DFT results

crystal, symmetry, theory, remark, formation enthalpy [eV per atom], lab value
ZrW2O8, P-3m1, rVV10, doubtful: it relaxed to a cell whose proportions differ from the given one's by over 8%, -2.64, -
V2O5, Cc, r2SCAN meta-GGA, -, -2.45, V2O5 (Pmmn): formation enthalpy = -373 kcal/mol (298 K)
Be1 Bi4 Ge2 Zn1, "I4̄, tetragonal", r2SCAN meta-GGA, -, 0.18, -
hafnium vanadium oxide HfVO₄, "I4₁md, tetragonal", DFT-LDA, doubtful: it includes the strain energy of another functional's geometry, -3.22, -
Hf₃MoAl₂ intermetallic, "P3̄m1, trigonal", r2SCAN meta-GGA, -, -0.38, -
barium strontium hafnium selenide BaSrHf₃Se₈, "Cm, monoclinic", DFT (PBEsol), -, -1.51, -
Al1 In2 P1 Te3, "Cm, monoclinic", SCAN, doubtful: it includes the strain energy of another functional's geometry, -0.40, -
calcium osmium ruthenium oxide CaOsRuO₆, "P312, trigonal", LAK, doubtful: it includes the strain energy of another functional's geometry, -1.68, -
Ba3 P2 S8, "R3̄m, rhombohedral", r²SCAN+D3(BJ)-ATM, -, -1.54, -
O1 S1 Zr2, "P6₃/mmc, hexagonal", MACE-MPA-0 (machine-learned potential), -, -1.90, -
Ge1 Pb1 Si6, "Cm, monoclinic", r²SCAN+SOC, -, 0.16, -
rubidium indium molybdenum oxide RbInMo₂O₈, "P3̄m1, trigonal", DFT (PBEsol), -, -1.99, -